Computed values

According to HSE06 hybrid DFT, the (110) surface of Pd5Ag3 [Fmmm] (6.8 Å film) (remark: doubtful) has a DOS within ~0.2 eV of EF of 0.373 states/eV per atom.
According to DFT (PBEsol), corundum-type O3V2 [R-3c] has a DOS within ~0.2 eV of EF of 0.306 states/eV per atom, a near-EF spin polarization of 22.51 % and a maximum local spin moment of 0.863 Bohr magnetons. Measurements on it find an ordered moment of 1.2 μB (for V).
At the HSE06+D3(BJ) level, a 2D form of rhombohedral NiTe [R3m] (2-layer stack) shows a DOS within ~0.2 eV of EF of 0.550 states/eV per atom.
According to DFT (PBEsol), the (100) surface of UOS [P4/nmm] (7.5 Å film) (remark: doubtful) has a DOS within ~0.2 eV of EF of 1.824 states/eV per atom and a near-EF spin polarization of 96.21 %.
According to r2SCAN meta-GGA, a 2D form of orthorhombic Te5Ti [Cmcm] (2-layer stack) has a DOS within ~0.2 eV of EF of 0.116 states/eV per atom.
At the DFT (PBEsol) level, the tetragonal Co3Fe3Ni (110) surface [I4mm] (6.9-Å-thick slab) shows a DOS within ~0.2 eV of EF of 1.177 states/eV per atom, a near-EF spin polarization of -64.88 % and a maximum local spin moment of 2.909 Bohr magnetons.
At the HSE12 level, the (100) surface of Pt6Ni5Al [C2/m] (19.4 Å film) shows a DOS within ~0.2 eV of EF of 0.200 states/eV per atom, a near-EF spin polarization of 0.21 % and a maximum local spin moment of 1.469 Bohr magnetons.
At the DFT (PBEsol) level, a (100)-oriented film of MoTa4 (slab thickness ca. 11 Å, Miller indices {210} in the underlying cubic lattice, Ni substitution at the outermost Ta positions) shows a DOS within ~0.2 eV of EF of 1.044 states/eV per atom.
At the rVV10 level, monoclinic HfS2Se2V [Pm] shows a DOS within ~0.2 eV of EF of 0.456 states/eV per atom, a near-EF spin polarization of 81.39 % and a maximum local spin moment of 1.162 Bohr magnetons.
At the GAM level, the tetragonal GaNbZr (100) surface [P4/nmm] (9.6-Å-thick slab) shows a DOS within ~0.2 eV of EF of 0.955 states/eV per atom.
According to HSE12s, ZrTaCSn [P-3m1] has a DOS within ~0.2 eV of EF of 0.326 states/eV per atom.
According to DFT (PBEsol), the (110) surface of MoCo2Al [P4/mmm] (7.6 Å film) has a DOS within ~0.2 eV of EF of 1.006 states/eV per atom.
At the DFT (PBEsol) level, tetragonal Co2Rh [P4/nmm] shows a DOS within ~0.2 eV of EF of 1.307 states/eV per atom, a near-EF spin polarization of -27.30 % and a maximum local spin moment of 1.700 Bohr magnetons.
At the r2SCAN meta-GGA level, the tetragonal NbTi (101) surface [P4/nmm] (11.6-Å-thick slab) shows a DOS within ~0.2 eV of EF of 1.515 states/eV per atom.
According to HSE06 hybrid DFT, the (10-10) surface of Ti2Si [P-62m] (5.9 Å film) has a DOS within ~0.2 eV of EF of 0.918 states/eV per atom.
At the MS-PBEl level, the tetragonal SbScY (100) surface [P4/nmm] (10.7-Å-thick slab) shows a DOS within ~0.2 eV of EF of 1.083 states/eV per atom.
According to r2SCAN meta-GGA, cubic OSc6Sn2 [Fm-3m] has a DOS within ~0.2 eV of EF of 1.230 states/eV per atom.
At the DFT (PBEsol) level, the rhombohedral Ga4Ni3Sr3 (11-20) surface [R3m] (5.1-Å-thick slab) shows a DOS within ~0.2 eV of EF of 0.887 states/eV per atom.
According to DFT-LDA, the tetragonal AlAu4Y5 (110) surface [P4/mmm] (7.5-Å-thick slab) (remark: doubtful) has a DOS within ~0.2 eV of EF of 0.742 states/eV per atom.
According to r²SCAN+SOC, the tetragonal Au4La (001) surface [I4/mmm] (7.2-Å-thick slab) has a DOS within ~0.2 eV of EF of 0.410 states/eV per atom.
According to r2SCAN meta-GGA, monoclinic Co3Ni2Ru2 [Cm] has a DOS within ~0.2 eV of EF of 0.947 states/eV per atom, a near-EF spin polarization of -30.92 % and a maximum local spin moment of 2.087 Bohr magnetons.
At the HSE06 hybrid DFT level, the tetragonal AgCaLaMg (110) surface [P4mm] (10.6-Å-thick slab) shows a DOS within ~0.2 eV of EF of 0.710 states/eV per atom.
At the r²SCAN+SOC level, tetragonal Pt8Ti [I4/mmm] shows a DOS within ~0.2 eV of EF of 0.896 states/eV per atom.
According to MGGAC, the tetragonal OSc3Sn (100) surface [P4/mbm] (6.2-Å-thick slab) has a DOS within ~0.2 eV of EF of 0.782 states/eV per atom.
At the r2SCAN meta-GGA level, monoclinic Si4Sr5 [C2/m] shows a DOS within ~0.2 eV of EF of 0.343 states/eV per atom.
According to BLYP, the tetragonal CoFeRh2 (100) surface [I-4m2] (5.5-Å-thick slab) has a DOS within ~0.2 eV of EF of 1.550 states/eV per atom, a near-EF spin polarization of -19.00 % and a maximum local spin moment of 3.118 Bohr magnetons.
According to DFT (PBEsol), the tetragonal CoRu4Ta2Ti3 (110) surface [P4mm] (6.4-Å-thick slab) has a DOS within ~0.2 eV of EF of 0.829 states/eV per atom.
At the vdW-DF3-opt2 level, a (110)-oriented film of CuInRhZr (≈9 Å thick, Cu → Au substitution at the outermost Cu sites) shows a DOS within ~0.2 eV of EF of 0.721 states/eV per atom.
At the r²SCAN+D3(BJ)-ATM level, the rhombohedral IrO3 (11-20) surface [R-3c] (4.8-Å-thick slab) shows a DOS within ~0.2 eV of EF of 0.449 states/eV per atom.
According to HSE06 hybrid DFT, La2Ru2Ga2C [C2/m] has a DOS within ~0.2 eV of EF of 0.363 states/eV per atom.
According to r²SCAN+SOC, orthorhombic PSeTi [Immm] has a DOS within ~0.2 eV of EF of 0.169 states/eV per atom.
At the HSEsol level, the tetragonal AlRh2Ta (100) surface [I4/mmm] (10.1-Å-thick slab) shows a DOS within ~0.2 eV of EF of 0.422 states/eV per atom.